DFT results

compound & space group & system & theory & remark & result \\
\hline
Zr3Nb3C4 & P3m1 & at 5 GPa & MACE-MPA-0 (machine-learned potential) & - & volume 14.3 Å³ per atom \\
RuWN & #119 & - & GGA-PBE & - & volume 12.0 Å³ per atom \\
Sn$_2$Ni$_3$Pt$_3$ & #115 & - & PET-OMat-S (machine-learned potential) & - & elastic constant C44 63.98 GPa \\
Co$_3$Fe$_5$ & #229 & - & AM05 & - & net magnetic moment 2.30 μB per atom \\
Ti$_2$ZrHfO$_8$ & #44 & -0.8% (001) biaxial strain & GGA-PBEsol & - & volume 11.3 Å³ per atom \\
ordered AlP$_{0.25}$As$_{0.75}$ & #8 & - & AM05 & doubtful: it includes the strain energy of another functional's geometry & formation energy -0.42 eV per atom \\
MgGe$_2$Sn$_3$O$_6$ & #99 & - & vdW-DF-cx & - & hole mass (harmonic mean over directions) 1.392 m_e \\
Cd$_2$HgS$_2$Se & #156 & - & Stillinger-Weber (force field) & - & elastic constant C44 29.16 GPa \\